At the r2SCAN+rVV10 level, V<sub>Se</sub>[0] (site 1 of 5) in monoclinic W<sub>2</sub>Mo<sub>2</sub>Se<sub>5</sub>Te<sub>3</sub> in Pm (24-atom simulation cell) shows an average outward displacement of the defect's nearest neighbors of -0.085 Å and a largest atomic shift in the host crystal of 0.141 Å.
At the HSE level, a (11-20) slab of LiNbO3-type magnesium metastannate (slab thickness = 7.9 Å) shows a surface energy σ of 1.66 J/m2.
At the r²SCAN level, Ti7Cr6 in R-3m shows a ΔE<sub>f</sub> of 0.15 eV atom⁻¹.
According to HSE, a (001) slab of tetragonal ScZr<sub>8</sub> in I4/mmm (slab thickness = 6.6 Å) has a N(E) within ~0.2 eV of E<sub>F</sub> of 1.449 states/eV per atom.
At the SevenNet-0 (machine-learned potential) level, Sn substituting for Bi in Ba2ScBiO6 in Fm-3m (1 in 4) shows a substitution energy E<sub>sub</sub> of -1.40 eV.
According to mBEEF, Sb substituting for Sc in ScZrS in P4/nmm (1 in 8) (remark: doubtful: it includes the strain energy of another functional's geometry) has a substitution energy E<sub>sub</sub> of 1.40 eV.
According to r²SCAN, Hf<sub>Zr</sub> in tetragonal Zr<sub>4</sub>NiCu in I422 (1/16 substitution) has a N(E) within ~0.4 eV of E<sub>F</sub> of 1.089 states/eV per atom.
At the optB88-vdW level, tetragonal NiAu<sub>2</sub>In in P4/mmm shows a N(E) within ~0.4 eV of E<sub>F</sub> of 0.469 states/eV per atom.
According to GGA-PBEsol, the (110) L21 ErCu2In surface (film thickness 6.9 Å) has a ⟨d<sub>NN</sub>⟩ of 2.732 Å, a vertical distance between the film's topmost and bottommost nuclei of 4.989 Å and a shortest interatomic contact of 2.702 Å.
According to r²SCAN, a (010) slab of orthorhombic PbTe<sub>2</sub> in Pnnm (slab thickness = 11.8 Å) has an E<sub>vac</sub> − E<sub>CBM</sub> of 4.05 eV.
At the r²SCAN level, trigonal Rh<sub>2</sub>Au<sub>3</sub>Zn<sub>4</sub> in P-3m1 shows a ΔE<sub>f</sub> of -0.30 eV atom⁻¹.
According to r2SCAN+SOC, monoclinic Cd<sub>3</sub>AlGa<sub>2</sub>Bi<sub>3</sub>Te<sub>3</sub> in Cm (remark: doubtful: it includes the strain energy of another functional's geometry) has a ΔE<sub>f</sub> of -0.25 eV atom⁻¹.
According to GGA-PBEsol, orthorhombic Ta<sub>3</sub>VN<sub>3</sub> in Fmm2 has a V/N of 11.1 Å3/atom.
According to r2SCAN+D3(BJ), a (010) slab of orthorhombic Pt<sub>5</sub>PdGe<sub>2</sub>Si in Amm2 (slab thickness = 5.7 Å) has a N(E) within ~0.2 eV of E<sub>F</sub> of 0.534 states/eV per atom.
At the EAM (force field) level, NiCu4 in I4/mmm shows a V/N of 11.7 Å3/atom.
At the r²SCAN level, RbK2OsO4(100) surface in #119 (film thickness 15.8 Å) shows a ⟨d<sub>NN</sub>⟩ of 2.174 Å, a vertical distance between the film's topmost and bottommost nuclei of 14.84 Å and a shortest interatomic contact of 1.787 Å.
According to GGA-PBEsol, monoclinic V<sub>3</sub>Cr<sub>3</sub>W<sub>2</sub> in C2 (remark: doubtful: it relaxed to a cell whose proportions differ from the given one's by over 8%) has a N(E) within ~0.4 eV of E<sub>F</sub> of 0.719 states/eV per atom and an E<sub>mix</sub> (ref. V<sub>3</sub>W and Cr<sub>3</sub>W, both Immm) of -62.81 meV per atom.
At the HSE06+D3(BJ) level, a sheet of HBiSe2O6 in Cmc21 (3 layers) shows a calculated VBM–CBM gap of 3.48 eV.
At the PBEsol+DMFT level, Ge<sub>Ni</sub> in ilmenite nickel(II) titanate (1/8 substitution) (remark: not the ground state) shows a largest screened d-shell local moment in the paramagnetic phase of 1.865 μ_B and a maximum equal-time d-shell moment of 1.906 μ_B.
According to PBEsol+DMFT, a (10-10) slab of trigonal Mn<sub>2</sub>Rh<sub>3</sub>Sb in P-3m1 (slab thickness = 3.8 Å) has a largest screened d-shell local moment in the paramagnetic phase of 4.123 μ_B and a maximum equal-time d-shell moment of 4.197 μ_B.
At the r²SCAN level, tetragonal Sr<sub>2</sub>Cu<sub>4</sub>InGe<sub>3</sub> in P-4m2 shows a N(E) within ~0.4 eV of E<sub>F</sub> of 0.414 states/eV per atom.
At the GW (G₀W₀@r2SCAN) level, V<sub>O</sub>[0] (site 3 of 4) in monoclinic Ba<sub>2</sub>YB<sub>2</sub>O<sub>6</sub>Cl in P2<sub>1</sub>/m (48-atom simulation cell) shows a calculated highest occupied to lowest unoccupied eigenvalue gap of 3.922 eV.
At the HSEsol+SOC level, a (100) slab of orthorhombic Pb<sub>3</sub>S<sub>2</sub>Se in Immm (slab thickness = 6.3 Å) shows a calculated VBM–CBM gap of 0.00 eV.
At the GGA-PBEsol level, a (100) slab of tetragonal VGeSb in P4/nmm (slab thickness = 5.4 Å) shows a surface energy σ of 1.55 J/m2.
At the GGA-PBEsol level, a (101) thin film of V<sub>8</sub>Pt (~11 Å thick ({310} of the parent cubic lattice), outermost V replaced by Cr) shows an E<sub>vac</sub> − E<sub>F</sub> of 4.03 eV.
At the GGA-PBEsol level, Cd<sub>Ga</sub> (site 3 of 3) in tetragonal InGa<sub>5</sub>Sb<sub>6</sub> in P-4m2 (1/10 substitution) shows a substitution energy E<sub>sub</sub> of 0.60 eV.
According to GGA-PBEsol, tetragonal IrCo<sub>2</sub>Ni<sub>2</sub>Al<sub>5</sub> in P4mm (remark: without LO-TO splitting) has a highest optical phonon frequency at Γ of 421 cm-1.
According to r²SCAN, a (110) slab of tetragonal MgLaSi<sub>2</sub> in I4<sub>1</sub>/amd (slab thickness = 6.0 Å) has a N(E) within ~0.2 eV of E<sub>F</sub> of 0.494 states/eV per atom.
According to HSE, a (11-20) slab of hexagonal RuCo<sub>3</sub> in P-6m2 (slab thickness = 7.7 Å) (remark: doubtful) has an E<sub>vac</sub> − E<sub>F</sub> of 4.24 eV.
According to rev-vdW-DF2, cubic NiAl<sub>12</sub> in Im-3 has a N(E) within ~0.4 eV of E<sub>F</sub> of 0.394 states/eV per atom.
At the r²SCAN level, a (100) slab of tetragonal SmZn<sub>2</sub>Al<sub>2</sub> in I4/mmm (slab thickness = 4.1 Å) (remark: not the ground state) shows a magnetic moment of 1.30 μ_B/atom.
At the GGA-PBEsol level, Sr2NiF6 in P-3m1 shows a shear modulus (VRH average) of 37.94 GPa, an isotropic Young's modulus in the Voigt–Reuss–Hill (VRH) scheme of 99.62 GPa, an elastic stiffness constant C<sub>11</sub> of 134.6 GPa, an elastic stiffness constant C<sub>12</sub> of 55.28 GPa, an elastic stiffness constant C<sub>13</sub> of 69.79 GPa and an elastic stiffness constant C<sub>33</sub> of 141.2 GPa.